Calculated properties

Within GGA-PBE, orthorhombic AgAl2Cu (Pmm2) is found to have an average DOS within approximately ±0.4 eV of the Fermi level of 0.270 states/eV per atom.

Within GGA-PBE, Mg substituting for Au (next to 8 Cu and 4 Pd) in PdAu2Cu5 (P4/mmm) (1 in 8) is found to have an average DOS within approximately ±0.4 eV of the Fermi level of 0.296 states/eV per atom.